First-principles data

Task: estimate the r²SCAN+rVV10 result for a bilayer of ZrSSe (Se-Zr-S from the bottom) on ZrSSe (S-Zr-Se from the bottom) in AbC BcA stacking (sites lettered from the bottom, anions in capitals) (remark: not checked against measurements).
Answer: ΔE relative to AbC AbC stacking 25.43 meV per unit cell, spacing of the atomic planes bounding the van der Waals gap 3.249 Å, interlayer shear mode (SM) frequency for rigid layers 11.7 cm⁻¹ and out-of-plane rigid-layer mode frequency 33.1 cm⁻¹

Task: estimate the r²SCAN+rVV10 result for a bilayer of ZrSSe (S-Zr-Se from the bottom) on SnS2 with its upper layer shifted 1/6 of the cell's long diagonal from AbC CaB stacking (sites lettered from the bottom, anions in capitals, strained to a common lattice, AbC AbC is at 1/3) (remark: not checked against measurements).
Answer: ΔE relative to AbC AbC stacking 48.92 meV per unit cell, spacing of the atomic planes bounding the van der Waals gap 3.382 Å and ΔV (top vacuum − bottom vacuum) -106.6 mV

Task: estimate the r²SCAN+rVV10 result for a ZrS<sub>2</sub> monolayer capped by ZrSSe (S-Zr-Se from the bottom), with the cap layer shifted 7/12 of the long in-plane cell diagonal from AbC CaB stacking (sites lettered from the bottom, anions in capitals, strained to a common lattice, AbC AbC is at 1/3) (remark: not checked against measurements).
Answer: ΔE relative to AbC AbC stacking 24.91 meV per unit cell, spacing of the atomic planes bounding the van der Waals gap 3.160 Å and ΔV (top vacuum − bottom vacuum) -52.7 mV

Task: estimate the r²SCAN+rVV10 result for a bilayer of BiTeBr (Te-Bi-Br from the bottom) midway between AbC AbC and AbC BcA stacking (sites lettered from the bottom, anions in capitals) (remark: not checked against measurements).
Answer: ΔE relative to AbC AbC stacking 21.17 meV per unit cell, spacing of the atomic planes bounding the van der Waals gap 3.324 Å and ΔV (top vacuum − bottom vacuum) -1584.1 mV

Q: What does DFT (LDA) give for a bilayer of PtSSe (Se-Pt-S from the bottom) on PtS2 in AbC CaB stacking (sites lettered from the bottom, anions in capitals, strained to a common lattice) (remark: not checked against measurements)?
A: The ΔE relative to AbC AbC stacking is 136.89 meV per unit cell, the spacing of the atomic planes bounding the van der Waals gap is 3.629 Å and the ΔV (top vacuum − bottom vacuum) is -590.5 mV.

Task: estimate the optB86b-vdW result for the PtSSe/ZrS<sub>2</sub> heterobilayer (PtSSe on top, ordered S-Pt-Se from the bottom) at the midpoint between the AbC AbC and AbC BcA stackings (sites lettered from the bottom, anions in capitals, strained to a common lattice) (remark: not checked against measurements; sensitive to the choice of valence shells).
Answer: ΔE relative to AbC AbC stacking 36.98 meV per unit cell and spacing of the atomic planes bounding the van der Waals gap 3.001 Å